## TiNbCo6 (Fm-3m)
r²SCAN results
E_f: 0.0 eV/atom

## Mg2Hf4CN (P-3m1)
LDA results
remark: doubtful: it includes the strain energy of another functional's geometry
E_f: -0.8 eV/atom

## Cl1 Fe1 O2 (No. 12)
PBEsol results
remark: doubtful
E_f: -0.7 eV/atom

## Na2HgMnCl6 (R3)
PBEsol results
E_f: -1.2 eV/atom